Simulation summary

Compound  System  Functional  Remark  Quadrupole coupling eQVzz/h of ⁴⁷Ti [MHz]
monoclinic HfO<sub>2</sub>  Ti<sub>Hf</sub> center, charge -2, spin 1, about C1 symmetry, nucleus: Ti with 7 O at 2.14 to 2.34 Å, part of the defect and with the most spin  r²SCAN on HSE06 geometries  not checked against measurements  -19.2